DFT results

Crystal	Case	Method	Remark	Result
amorphous SiO2 with 4.1 OH per nm²	reaction [C2H2N3]* + MoO2Cl2 → Cl* + [C2H2N3]MoO2Cl at a full inhibitor layer of 1,2,4-triazole (bound by triazole + OH* → C2H2N3* + H2O; 3.4 per nm²), 1.45 nm² cell	optB88-vdW//r²SCAN+rVV10	not checked against measurements; one patch of a glass that a learned potential made; the slab has a lower form	final-state energy with products adsorbed, relative to reactants at infinite separation -0.36 eV; ΔE_rxn (separated reactants → separated products) 0.52 eV
RhHF₅* + H* -> RhF₅* + H₂* on Al/Rh-terminated RhAl (110)	-	optB88-vdW//rev-vdW-DF2	this method puts whole depositions too far uphill; the surface itself rearranges	ΔE_rxn (species adsorbed separately) -1.24 eV
reaction Mo(C6H6)2* → Mo(cyclo[CCHCHCHCHCH])(C6H6)* + H* on Mo(110)	-	optB88-vdW//rev-vdW-DF2	this method puts whole depositions too far uphill	ΔE_rxn (species adsorbed separately) -3.44 eV
the reaction MoO2Cl* → MoO2* + Cl* on Si-terminated tetragonal MoSi2(112)	-	r²SCAN+rVV10//rev-vdW-DF2	this method puts whole depositions too far uphill; the surface itself rearranges	ΔE_rxn (species adsorbed separately) -0.41 eV
reaction Ru(EtCp)(dmpd)* + O* → Ru(CH3C(CH2)CC(CH2)CH3)(EtCp)* + OH* on Ru(10-11)	dmpd: 2,4-dimethylpentadienyl	RPBE//rev-vdW-DF2	this method puts whole depositions too far uphill	ΔE_rxn (species adsorbed separately) -1.73 eV
cyclo[C(CH₂)CHCHCHCH]_ads → cyclo[C(CH)CHCHCHCH]_ads + H_ads at the iridium (211) surface	-	optB88-vdW//rev-vdW-DF2	not checked against measurements	ΔE_rxn (species adsorbed separately) 0.23 eV
fragmentation of surface-bound Al(CH₃CH(CH₂)CH₃)(CH₃O) into Al(CH₃O) and CH₃CH(CH₂)CH₃ adsorbates on the aluminum-terminated (110) facet of Al₃Ta	-	rev-vdW-DF2	this method puts whole depositions too far uphill	ΔE_rxn (species adsorbed separately) 0.87 eV
reaction TiCpCl* → Ti(Cp)* + Cl* on N/Ti-terminated TiN(100)	-	RPBE//rev-vdW-DF2	this method puts whole depositions too far uphill	ΔE_rxn (species adsorbed separately) 0.75 eV
NiAl(110) with 1.1 Cl per nm² on its terrace	etch step *AlCl2 + *Cl → AlCl3(g) (the Al is an adatom, and takes Cl from the terrace), 0.92 nm² cell	RPBE//r²SCAN+rVV10	not checked against measurements	reaction energy to the separated products 0.36 eV; E_rxn to the adsorbed product state -0.06 eV; desorption energy (E_des) of the gas-phase product 0.42 eV; E_rxn to the adsorbed product (lowest-energy configuration found) -0.38 eV; product desorption energy from the most stable adsorption geometry found 0.74 eV
the reaction CH3CH(CH3)NCH(O)CHNCH(CH3)CH3* → CH3CH(CH3)NCHCHO* + CH3CH(CH3)N* on Ni(111)	-	optB88-vdW//rev-vdW-DF2	not checked against measurements	ΔE_rxn (species adsorbed separately) -1.12 eV
Cu₂O(100) with 5.6 bridging OH per 100 Å² (model for the native oxide on copper)	reaction C3H9OSi* + H2O → C3H10OSi + OH* at a full inhibitor layer of (dimethylamino)trimethylsilane (bound by SiMe3(NMe2) + H* → SiC3H9* + C2H7N; 2.8 per nm²), in-plane cell area 1.43 nm²	optB88-vdW//r²SCAN+rVV10	r2SCAN+rVV10 missed its lab check on layers' densities and losses; the gaseous product is hardly bound there	final-state energy with products adsorbed, relative to reactants at infinite separation 0.43 eV
CHCC(ads) → CH(ads) + C2(ads) on RuAl(100) with Al termination	-	rev-vdW-DF2	not checked against measurements	ΔE_rxn (species adsorbed separately) 0.93 eV
the reaction SiHOH* → OH* + SiH* on Si-terminated tetragonal WSi2(112)	-	rev-vdW-DF2	not checked against measurements	ΔE_rxn (species adsorbed separately) -0.30 eV
the reaction C2H5* → C2H4* + H* on Ni/Si-terminated NiSi(111)	-	RPBE//rev-vdW-DF2	not checked against measurements	ΔE_rxn (species adsorbed separately) -0.04 eV
the reaction Co(CH3CH(CH3)NCHCNCH(CH3)CH3)(iPr-dad)* → Co(iPr-dad)* + CH3CH(CH3)NCHCNCH(CH3)CH3* on Si-terminated CoSi2(111)	iPr-dad: 1,4-diisopropyl-1,4-diazabutadiene	RPBE//rev-vdW-DF2	this method puts whole depositions too far uphill; close to its periodic image, so may depend on the cell's size	ΔE_rxn (species adsorbed separately) -1.35 eV
native oxide of molybdenum, modeled as amorphous MoO₃ with 4.1 OH per nm²	reaction O-H* + HfCp2Me2 → O-Hf(C5H5)2Me* + CH4 (HfCp2Me2 = bis(cyclopentadienyl)dimethylhafnium), in-plane cell area 1.46 nm²	rev-vdW-DF2//r²SCAN+rVV10	not checked against measurements; one patch of a glass that a learned potential made	ΔE_rxn (separated reactants → separated products) -2.63 eV
dissociation step *CH₂CH → *CH₂ + *CH on the (110) facet of CoAl terminated by both Al and Co	-	RPBE//rev-vdW-DF2	not checked against measurements	ΔE_rxn (species adsorbed separately) 0.25 eV
N(CH₃)₂(ads) → CH₃NCH₂(ads) + H(ads) on Si-terminated C54-phase TiSi₂(111)	-	optB88-vdW//rev-vdW-DF2	not checked against measurements	ΔE_rxn (species adsorbed separately) 0.15 eV
dimerized (100) face of Si₀.₅Ge₀.₅ (2×1 reconstruction, every dimer atom singly Cl-terminated)	reaction Cl* + SiH3Me → H* + SiH2MeCl (SiH3Me = methylsilane), in-plane cell area 1.22 nm²	rev-vdW-DF2//r²SCAN+rVV10	not checked against measurements; one random arrangement of the alloy	final-state energy with products adsorbed, relative to reactants at infinite separation -0.29 eV; ΔE_rxn (separated reactants → separated products) -0.29 eV; product desorption energy 0.00 eV
*NH₃ + *O → *NH₂ + *OH on Rh(111)	-	optB88-vdW//rev-vdW-DF2	not checked against measurements	ΔE_rxn (species adsorbed separately) 0.44 eV
the reaction Al(N(CH3)2)* + H* → Al* + HN(CH3)2* on Al-terminated θ-CuAl2(001)	-	rev-vdW-DF2	this method puts whole depositions too far uphill	ΔE_rxn (species adsorbed separately) -0.12 eV
the reaction Si(CH3)2(N(C(CH3)(NCH3))(CH3))* → Si(CH3)(N(C(CH3)(NCH3))(CH3))* + CH3* on Cu(111)	-	RPBE//rev-vdW-DF2	not checked against measurements	ΔE_rxn (species adsorbed separately) 0.95 eV
*Mo(NH)Cl₄ → *Mo(HCl)NCl₃ on β-Mo₂N(001) (Mo/N termination)	-	r²SCAN+rVV10//rev-vdW-DF2	this method puts whole depositions too far uphill	ΔE_rxn (species adsorbed separately) 1.67 eV
a-Si₃N₄ with an areal density of 4.3 per nm² for NH₂ and 4.3 per nm² for NH	reaction MeSO3H → CH3SO3* + H* (MeSO3H = methanesulfonic acid), in-plane cell area 1.16 nm²	HSE06-D3(BJ)//r²SCAN+rVV10	not checked against measurements; its edge-sharing tetrahedra may be unusually reactive; one patch of a glass that a learned potential made; the slab has a lower form	final-state energy with products adsorbed, relative to reactants at infinite separation -1.98 eV